Calculated properties

Formula & Symmetry & Case & Theory & Result \\
\hline
MoNbS3Se & - & two-dimensional crystal, +0.5% biaxial strain in its plane & GGA-PBEsol & average nearest-neighbor distance 2.434 Å; z_max − z_min of the atomic positions 3.247 Å; minimum distance from Mo to its nearest neighbors 2.401 Å; largest Mo–ligand distance in the first coordination shell 2.542 Å \\
SnHf2SiO8 & I-4m2, no. 119 & - & SevenNet-0 (machine-learned potential) & E_f -2.8 eV atom⁻¹ \\
HfZrO4 & I-4m2, no. 119 & -1.5% biaxial strain in the (001) plane & GGA-PBEsol & calculated minimum direct band gap 4.407 eV \\
Si3C2Sn & P3m1, no. 156 & +1.2% biaxial strain in the (0001) plane & PET-OMat-S (machine-learned potential) & strain energy Es 2.818 meV per atom; average in-plane stress (tensile positive) 2.344 GPa \\
B4 magnesia & - & - & GGA-PBE & lowest optical phonon frequency at Γ (imaginary shown as negative) 186.8 1/cm \\
SnCu3CdSiO8 & R3m, no. 160 & -1% biaxial strain in the (0001) plane & GGA-PBEsol & magnetic moment per atom 0.2 μ_B/atom \\
PdCoB2 & Pmn21 & - & PET-OMat-S (machine-learned potential) & volume per atom 9 Å3/atom \\
FeNbGe & Ima2, no. 46 & - & GGA-PBE & maximum spin magnetic moment on a single atom 1.790 μ_B \\
norsethite MgBaC2O6 & R-3m, no. 166 & +2.25% biaxial strain in the (10-10) plane, other dimensions held & r²SCAN & conduction-band effective mass 0.91 m₀ \\
SnSiGe2 & P3m1, no. 156 & -1.5% uniaxial strain along [11-20] & LDA & volume per atom 24 Å3/atom \\
MoWS4 & P-6m2 & +1.6% biaxial strain in the (0001) plane & rev-vdW-DF2 & hole effective mass (harmonic mean over directions) 0.670 m₀; strain energy Es 7.546 meV per atom; average in-plane stress (tensile positive) 4.291 GPa \\
defect chalcopyrite cadmium selenogallate & I-4, no. 82 & - & r²SCAN & hole effective mass (harmonic mean over directions) 0.383 m₀ \\